DFT results

Formula & Space group & System & Functional & Remark & Result \\
\hline
cubic yttrium(III) oxide & Ia-3 & nearest-neighbor N_O–Al_Y pair, C1 geometry, q = 0 & DFT (r2SCAN) & - & mean Al–O distance (defect Al to 3 O neighbours) 1.856 Å; d(N–Al) at the defect 1.944 Å; net integrated spin magnetization 1 Bohr magnetons \\
the reaction SiH3Cl* → SiH3* + Cl* on Si-terminated Mo3Si(110) precovered with 3.7 PF3 per nm² & - & 1.35 nm² cell & optB88-vdW//rev-vdW-DF2 & the same calculation in rev-vdW-DF2 missed its lab check on clean surfaces' barriers; the layer rearranges into a higher form than its reference, and a lower one may exist & E_a from the adsorbed reactant 0.43 eV; E_TS − E(separately adsorbed products) 0.44 eV; transition-state energy relative to the gas-phase reactant -0.38 eV; transition-state energy relative to that on the clean surface, both referenced to the gas phase 0.82 eV \\